{"compound": "(0001) face of beta-Si3N4 carrying 6.0 NH2 sites and 6.0 NH sites per nm²", "system": "band of the Si-N stretch of NH2 bonded to Si (mixed with the motion of the slab's own bonds; 6 modes per cell) at the reacting site before the step N-MoF5* + NH3 → N-MoF4(NH2)* + HF (earlier: MoF6 binds at N-H and loses F as HF; one surface proton had also moved), 1.5 nm² per periodic cell", "method": "r2SCAN+rVV10", "remark": "such values missed their lab check in r2SCAN+rVV10; less sure, as it couples to atoms that were held", "lower end of the band's harmonic frequency range [cm^-1]": 858, "ω_harm (highest mode of the band) [cm^-1]": 895, "ν̃_harm (E ⊥ surface) [cm^-1]": 879, "harmonic frequency for in-plane polarization [cm^-1]": 868}
{"compound": "α-cristobalite SiO2(101) with a single-silanol density of 4.9 nm⁻²", "system": "band of the rock of CH3 bonded to C (mixed with the C-C stretch of CH3 bonded to C; the 3rd highest in wavenumber of 3 such; 2 modes per cell) at the reacting site after the step O-SiMe3* + AlMe2(OiPr) → O-AlMe(OiPr)* + SiMe4 (earlier: SiMe3(NMe2) binds at O-H and loses NMe2 as HNMe2), 1.6 nm² per periodic cell", "method": "r2SCAN+rVV10", "remark": "such values missed their lab check in r2SCAN+rVV10; the product may have lower forms", "lower end of the band's harmonic frequency range [cm^-1]": 923, "ω_harm (highest mode of the band) [cm^-1]": 937}